Simulation summary

Compound	Symmetry	System	Theory	Remark	Result
Ga₅P₃Se₃	No. 7	-	AMSET (on r²SCAN's bands)	-	mobility of electrons in the photodiode 225.5 cm²/(V s); mobility of holes in the photodiode 56.7 cm²/(V s)
ordered Mg₀.₅Zn₀.₅GeAs₂	No. 7	-	AMSET (on r²SCAN's bands)	-	mobility of electrons in the photodiode 1554.3 cm²/(V s); mobility of holes in the photodiode 374.8 cm²/(V s)
copper(I) selenide (Cu₂Se)	No. 29	wavelength: 980, thickness: 1500, diameter: 20, bias: 2, gap: HSE06, bands: hse06, electron mobility: 400	a device simulation on DFT inputs	with an input set by hand	mobility of electrons in the photodiode 400.0 cm²/(V s)
ZnGa2SiAs4	I-42m	wavelength: 681, thickness: 600, diameter: 5, bias: 1.2, gap: HSE06, bands: hse06	AMSET (on HSE06's bands)	-	mobility of electrons in the photodiode 1543.9 cm²/(V s); mobility of holes in the photodiode 315.9 cm²/(V s)
Ag₄Br₈Li₂Pb	No. 164	wavelength: 266, thickness: 1200, diameter: 40, bias: 3, gap: HSE06, bands: semilocal	AMSET (on r²SCAN's bands)	-	mobility of electrons in the photodiode 28.2 cm²/(V s); mobility of holes in the photodiode 2.1 cm²/(V s)
monoclinic BiO₃Sr	-	-	AMSET (on r²SCAN's bands)	-	mobility of electrons in the photodiode 69.2 cm²/(V s); mobility of holes in the photodiode 18.3 cm²/(V s)
CLaSY	No. 160	wavelength: 850, thickness: 600, diameter: 5, bias: 1.2, gap: HSE06, bands: hse06	AMSET (on HSE06's bands)	-	mobility of electrons in the photodiode 188.8 cm²/(V s); mobility of holes in the photodiode 45.9 cm²/(V s)
In2Si2O7	P41212	wavelength: 248, thickness: 2000, diameter: 80, bias: 5, gap: HSE06, bands: semilocal	AMSET (on r²SCAN's bands)	-	mobility of electrons in the photodiode 73.6 cm²/(V s); mobility of holes in the photodiode 3.8 cm²/(V s)